First-principles data

| crystal | space group | system | theory | remark | result |
|---|---|---|---|---|---|
| B-Nb2O5 | C2/c | interstitial Li | DFT-r2SCAN | a lower state may be missing | number of unpaired spins in charge state +1 0.0; number of unpaired spins in charge state 0 1 |
| In-Ga-Zn oxide (amorphous, 1:1:2 metal atomic ratio) | - | Ga atom (bonded to 4 O; 3.41 Å from the defect) at an O vacancy (charge 0; the missing O was bonded to 1 In and 2 Ga; nearest metals Ga at 1.5 Å, Ga at 1.6 Å, In at 2.3 Å, Zn at 3.1 Å and Ga at 3.4 Å) | DFT-r2SCAN | not checked against measurements; a learned potential made the glass; with the core hole its sign may differ | ΔE$_{B}$(Ga 1s, initial state) with respect to the pristine-film Ga average 0.07 eV; initial-state Ga 1s core-level shift (CLS) from the same atom's binding energy in the pristine structure 0.04 eV |
| In-Ga-Zn oxide (amorphous, 1:2:1 metal atomic ratio) | - | O atom (bonded to 3 In and 1 Zn; 3.06 Å from the defect) at interstitial H (charge +1; as a hydroxyl; nearest metals Ga at 2.4 Å, In at 2.6 Å, In at 2.7 Å, In at 2.9 Å and In at 3.0 Å) | HSE06 on r2SCAN geometries | such values missed their lab check; a learned potential made the glass | ¹⁷O NMR quadrupolar coupling parameter C_Q -3.36 MHz |
| baddeleyite-type HfO$_{2}$ | - | interstitial cobalt, total magnetic moment 1 μB for q = +2 and 2 μB for q = +1 | DD-r2SCAN | a lower electronic state was found; the host also self-traps holes; such barriers missed their lab check, and real ones can be far lower | classical hole capture barrier at charge +1 from the configuration coordinate diagram 0.98 eV; Marcus barrier for hole capture in charge state +1 0.85 eV |
| alpha-Al$_{2}$O$_{3}$ | #167 | nickel-on-aluminum substitution, ground-state configuration in each charge state | DFT-r2SCAN | the supercell may bias an open shell's anisotropy; not checked against measurements | algebraically smallest eigenvalue of P$_{ij}$, the elastic dipole tensor, in the -1 charge state with E$_{F}$ at the valence-band edge (positive if the crystal expands) 1.4 eV; intermediate principal value of the elastic dipole tensor (positive = expansive) for charge state -1, Fermi level at the VBM 10.3 eV; largest elastic dipole eigenvalue at charge -1, Fermi energy at the valence-band maximum (positive if the lattice expands) 10.3 eV |
| amorphous SiCN:H dielectric whose H atomic fraction is 39% (represented by Si$_{36}$N$_{22}$C$_{28}$H$_{54}$) | - | one H2O molecule | PBE0-D3(BJ) on r2SCAN+rVV10 geometries | not checked against measurements; the glass is a bond-switching model; for the intact gas, which may also react with the glass | overall permeation barrier along the optimal minimum-energy path (MEP) through the glass, referenced to the isolated gas species (5-cell median) 0.01 eV; diffusion energy barrier ΔE$_{diff}$ (top of the easiest pathway through the glass, with the lowest-energy site as zero), median value for 5 cells 0.65 eV |
| HfO$_{2}$ (Pca2₁) doped with Ce at 6.25% of the cation sublattice | - | Hf$_{30}$Ce$_{2}$O$_{64}$ SQS (one configuration), (111) film, in-plane strain -3% biaxial, single domain, long axis labelled 1, polarization axis labelled 3 with its sense taken from the fluorite parent | DFT (LDA) | not checked against measurements | e33 piezoelectric coefficient -2.31 C/m2; e31 piezoelectric coefficient -0.94 C/m2; e32 piezoelectric coefficient -1.60 C/m2; e15 piezoelectric coefficient 0.00 C/m2; e24 piezoelectric coefficient 0.84 C/m2 |
| isolated C⁰–Lu⁰ atom pair | - | lowest-energy electronic state found | scalar-relativistic r2SCAN | - | energy spacing of the two most stable electronic configurations identified at an interatomic distance of 1.6 Å 0.57 eV |
| inward N diffusion at Al-terminated θ-CuAl$_{2}$(001) | - | 4 N adatoms per cell (5.5 per nm²), the least tightly bound one going from its lowest-energy adsorbed state to its lowest-energy absorbed state up to 2.15 Å deep, the rest staying on the surface | rev-vdW-DF2 + harmonic transition-state theory | not checked against measurements; the saddle leads to a state with a displaced host atom | log10 k (k in s⁻¹) at 200 °C -4.7; log10 k (k in s⁻¹) at 300 °C -1.6; log10 k (k in s⁻¹) at 400 °C 0.6 |
| gas-phase negative ion formation via e⁻ + SbFBr → SbF + Br⁻ | - | - | PBE0-D3(BJ)//ωB97X-D3(BJ) | not checked against measurements | 0 K thermochemical limit for the reaction -0.41 eV |
| gas-phase reaction RhCp(CO)(py) → RhCp(CO) + pyridine | - | py: pyridine | ωB97M-V//PBE0-D3(BJ) | not checked against measurements; a ground state's spin is unsure | bond-breaking enthalpy at 298 K 141.2 kJ/mol; Δ$_{r}$G (298 K, 1 bar) 91 kJ/mol; Δ$_{r}$G (500 K, 1 bar) 54 kJ/mol; Δ$_{r}$G (700 K, 1 bar) 18 kJ/mol |
| the reaction Si3H8* → SiH3SiH2SiH2* + H* on Si-terminated TiSi(210) (axes b < c < a) | - | - | harmonic transition-state theory on optB88-vdW//rev-vdW-DF2 | the same calculation in rev-vdW-DF2 missed its lab check on barriers; an adsorbate has partly split; it probably has a faster way to split | log10 of the forward rate coefficient in s⁻¹ at 200 °C 10.4; log10 of the forward rate coefficient in s⁻¹ at 300 °C 10.7; log10 of the forward rate coefficient in s⁻¹ at 400 °C 11.0; log10 of the reverse reaction rate per site in s⁻¹ at unit coverages and 300 °C 9.0 |
| perovskite SrTiO3 with 1 In for Ti and 1 Nb for Ti in 4 formula units | - | lowest arrangement found, stress-free, space group P1 | HSE06 on r2SCAN+rVV10 geometries | not checked against measurements | calculated band-gap energy 3.91 eV |
| thermal ALD recipe for PtSi (pulse order: Pt(CH$_{2}$CHCH$_{2}$)$_{2}$, Si$_{2}$H$_{6}$) on PtSi(011) with Si surface termination (b < a < c cell) | - | doses: 10 Pa for 2 s then 100 Pa for 10 s, with 5 s purges | a mean-field microkinetic model on rev-vdW-DF2 (worse than guessing on published processes) | this model missed its lab check; growth from the precursor alone may be false; the model has no sink for the precursor's carbon, so any that stays limits growth; saturation is unsure, as dense layers rebuild the surface; no growth of PtSi, with solid C favoured; that may be false, as this functional puts deposition too far uphill; not yet steady; a gap in growth may be false, as a full layer can jam in the model | net areal density of Pt atoms added per cycle at 200 °C 0.0064 atoms/nm²; net areal density of Si atoms added per cycle at 200 °C 0.0064 atoms/nm² |
| isolated Mg⁰–Pb⁰ atom pair | - | lowest state found, head-on (180° c.m. scattering), c.m. energies | scalar-relativistic MP2 | not checked against measurements | r$_{min}$ at 1000 eV 0.567 angstrom; r$_{min}$ at 3000 eV 0.3919 angstrom |
| gas-phase reaction [NiBr2]2 → 2 NiBr2 | - | - | a collision-limit estimate on ωB97M(2)//PBE0-D3(BJ) | not checked against measurements; a ground state's spin is unsure | maximum possible log10 k∞ at 200 °C, k∞ in s⁻¹ 2.7; maximum possible log10 k∞ at 300 °C, k∞ in s⁻¹ 5.2; maximum possible log10 k∞ at 400 °C, k∞ in s⁻¹ 7.0 |
| polar orthorhombic (Pca21) Hf0.5Zr0.5O2 with uncompensated vacancies on 1.56% of the O sites | - | (111) film at +2% biaxial strain, one quasi-random Hf16Zr16O63 cell | DFT-PBEsol | not checked against measurements | calculated band-gap energy (counting any defect levels) 1.46 eV |
| Si | #227 | substitutional Te on the Si site at the interstitial-type Frank partial dislocation, Burgers vector 1/3⟨111⟩, line along ⟨110⟩, fault plane (111), core structure: 5/7 ring, with every atom fourfold, one defect per 15.4 Å of line | dielectric-dependent r2SCAN hybrid on r2SCAN geometries | the same calculation in r2SCAN missed its lab check | dislocation binding energy with the Fermi level at the middle of the band gap, positive if attractive, defect charge +2 in the bulk and +1 at the dislocation core 1.05 eV |
| Ta(C$_{2}$H$_{4}$)Br$_{4}$(a) → TaBr$_{4}$(a) + C$_{2}$H$_{4}$(a) at the Al-terminated Al$_{3}$Ta(110) surface | - | - | optB88-vdW//rev-vdW-DF2 | this method puts whole depositions too far uphill | reaction energy at infinite separation of the adsorbed species -0.63 eV |
| free-standing (110)-cut membrane of rutile-structured GeO$_{2}$ (P42/mnm) comprising 4 cationic layers | - | 2×1 surface unit cell, area 36 Å², H$_{2}$O adsorbed on both sides, 1 on each | r2SCAN on r2SCAN+rVV10 geometries | the same calculation in r2SCAN+rVV10 missed its lab check | surface energy σ (mean of both faces, relative to the crystal and free H2O at 0 K) 0.53 J m-2; reaction energy per H$_{2}$O taken up by the bare film (negative if exothermic) -1.412 eV |
| surface reaction MoO$_{2}$I_ads → MoOI_ads + O_ads on single-crystal Mo(110) | - | - | harmonic transition-state theory on r2SCAN+rVV10//rev-vdW-DF2 | the same calculation in rev-vdW-DF2 missed its lab check on barriers; a bond is so stretched that an adsorbate may be little more than its pieces; the saddle has no imaginary mode on a rigid slab; an earlier saddle may be higher | log10 of the forward rate coefficient in s⁻¹ at 200 °C 9.5; log10 of the forward rate coefficient in s⁻¹ at 300 °C 10.1; log10 of the forward rate coefficient in s⁻¹ at 400 °C 10.5 |
| clean (110)-oriented RuO$_{2}$ surface | - | H2 adsorbed, 1.18 nm² of surface per supercell | transition-state theory on optB88-vdW//r2SCAN+rVV10 | not checked against measurements; its electronic state is in doubt; r2SCAN+rVV10's magnetism here may be an artefact | molecular desorption activation energy from the local Arrhenius slope at 250 °C 0.37 eV; 150 °C rate constant for desorption as the intact molecule, as log10(k/s⁻¹) 10.6; 250 °C rate constant for desorption as the intact molecule, as log10(k/s⁻¹) 11.5; 350 °C rate constant for desorption as the intact molecule, as log10(k/s⁻¹) 12.0; 450 °C rate constant for desorption as the intact molecule, as log10(k/s⁻¹) 12.4 |
| Si(nPr)Cl3 adsorbed on Ru(0001), with a quarter layer of O in hcp hollows (2×2) | - | associative (non-dissociative) adsorption at 0.99 nm⁻² | r2SCAN+rVV10 | at best metastable, as a reacted form is lower in r2SCAN+rVV10 | E$_{def}$,surf 0.03 eV; adsorbate preparation energy 0.18 eV; interaction energy of the deformed adsorbate and surface -1.36 eV; E$_{ads}$,nl (nonlocal dispersion part of the adsorption energy) -0.72 eV |
| Si–C bond cleavage in Si(OH)$_{3}$-CH$_{2}$SiH$_{3}$ (SiC or SiCO cluster model) via acid hydrolysis with H$_{3}$O⁺ in water | - | direct mechanism with no adduct intermediate, 6 additional explicit waters, etchant concentration 1 mol/L | ωB97M-V/SMD//B3LYP-D4 | this method missed its lab check; probably too high, as the hydronium must stay beside the bond | gas-phase electronic energy term in the Gibbs free energy barrier ΔG‡ at 25 °C 62.0 kJ/mol; continuum solvation component of the Gibbs free energy barrier at 25 °C 42.8 kJ/mol; ΔZPE‡ at 25 °C -1.2 kJ/mol; finite-temperature enthalpy correction to the Gibbs free energy barrier (without ZPVE) at 25 °C -0.2 kJ/mol; −TΔS contribution to ΔG‡ at 25 °C 53.8 kJ/mol |
| gaseous Ge(SiMe3)Cl3⁻ | - | doublet, anion of: trichloro(trimethylsilyl)germane | ωB97X-D3(BJ) | - | Hirshfeld charge on Ge 0.13 e; Hirshfeld charge on the trimethylsilyl ligand -0.13 e; minimum Hirshfeld charge on a single Cl atom -0.37 e; maximum Cl partial atomic charge (Hirshfeld) -0.26 e; spin population (Hirshfeld) of the germanium atom 0.50; Hirshfeld spin population on the trimethylsilyl ligand 0.10 |
| amorphous SiO$_{2}$ with 4.1×10¹⁴ OH/cm² | - | reaction O-[C3H9Si]* + MoO2Cl2 → O-MoO2Cl* + [C3H9Si]Cl at a full inhibitor layer of (dimethylamino)trimethylsilane (bound by SiMe3(NMe2) + H* → SiC3H9* + C2H7N; 2.8 per nm²), less one molecule per cell,, 1.45 nm² of surface per supercell | optB88-vdW//r2SCAN+rVV10 | not checked against measurements; one patch of a glass that a learned potential made; the slab has a lower form | ΔE$_{TS}$ (vs. separated reactants) 0.89 eV; surface reaction barrier starting from the adsorbed state 1.42 eV; final-state energy with products adsorbed, relative to reactants at infinite separation -0.41 eV; ΔE$_{rxn}$ (separated reactants → separated products) 0.43 eV |
| O⁻ formation from gaseous ReOBr by electron-induced ion-pair dissociation, leaving ReBr⁺ | - | - | PBE0-D3(BJ)//ωB97X-D3(BJ) | not checked against measurements; includes a large, rough spin-orbit shift | 0 K thermochemical limit for the reaction 12.77 eV |
| ferroelectric Pca21-phase Hf$_{0.5}$Zr$_{0.5}$O$_{2}$ with uncompensated V_O (6.25% of O sites) | - | 0 GPa, Hf$_{16}$Zr$_{16}$O$_{60}$ quasirandom supercell, single configuration | DFT-HSE06 | not checked against measurements | calculated band-gap energy (counting any defect levels) 2.13 eV |
| PH$_{3}$ on Ni-terminated δ-Ni$_{2}$Si(100), axes b < a < c | - | - | rev-vdW-DF2 | - | shortest P–Ni bond length between adsorbate and surface 2.15 angstrom; P–H bond distance in the adsorbate 1.42 angstrom |
| AlN(0001) slab with a mixed top termination of 75% Al–NH$_{2}$ and 25% Al–NH$_{3}$ | - | Ga atom (bonded to 3 C, and to N of the surface) of intact adsorbed GaMe3, adsorption density 1.00 nm⁻² | PBEsol ΔSCF on r2SCAN+rVV10 geometries | its lab check passed, but had no case like this; the slab has an unscreened polarization field; the slab's own field lowers the top's lines by roughly 0.55 eV against the substrate's; its calibration, in a metal, may not carry over | Ga 2p3/2 XPS peak position on a binding-energy scale zeroed at the adsorbate-free surface's vacuum level and calibrated with one measured line 1120.32 eV |
| pseudomorphic Ti/Mg(0001) | - | - | rev-vdW-DF2 | the same calculation in r2SCAN+rVV10 missed its lab check on wetting; a layer relaxed to another structure in this method | energy cost per atom of growing monolayer 3 from strain-free bulk metal 0.28 eV |
| a-InGaZnO$_{4}$ model prepared by cooling at 270 K/ps | - | In atom (bonded to 5 O; to 6 O without the defect; 3.96 Å from the defect) at an O vacancy holding one H (charge -1; as H on metal; the missing O was bonded to 2 In and 1 Ga; nearest metals Zn at 1.7 Å, In at 2.0 Å, In at 2.5 Å, Zn at 3.0 Å and Ga at 3.5 Å) | DFT-r2SCAN | such values missed their lab check, which had only other elements; a learned potential made the glass; it may ionize in a larger cell; metals trap two of the electrons, and in HSE06 such forms are almost never as stable as charge +1 | ¹¹⁵In NQCC (C_Q) -110 MHz; asymmetry η$_{Q}$ of the quadrupole coupling tensor 0.87 |